DFT results

Formula; Symmetry; Case; Method; Remark; Surface formation energy [J/m²]
zinc hexafluorozirconate (01-12) surface; R-3; -; r2SCAN meta-GGA; -; 0.36
Mo17FeN36 (11-2) surface; Cm; -; r2SCAN meta-GGA; -; 2.18
FeMn3 (01-1) surface; P1; -; r2SCAN meta-GGA; -; 1.91
CrGaSe3 (001) surface; Pnma; -; r2SCAN meta-GGA; -; 0.28
Ni11Zn2O13 (011) surface; Immm; -; r2SCAN+U; may be polar; 1.44
stannite copper zinc germanium sulfide (112) surface; -; -; r2SCAN+rVV10; may be polar; 0.74
Al3Zr5N (10-10) surface; P6_3/mcm; -; r2SCAN meta-GGA; -; 1.73
Co6TmSi4 (11-21) surface; P-6m2; -; r2SCAN meta-GGA; -; 2.26
MgHo2Ge2 (201) surface; P4/mbm; -; r2SCAN meta-GGA; -; 1.30
TiPd2Al3; P4/mmm; (102) surface; r2SCAN meta-GGA; -; 1.67
Al4SbP3 (100) surface; Amm2; -; r2SCAN+rVV10; -; 0.92
ZnAlAsSe; Pmn21; (010) surface; r2SCAN meta-GGA; -; 0.37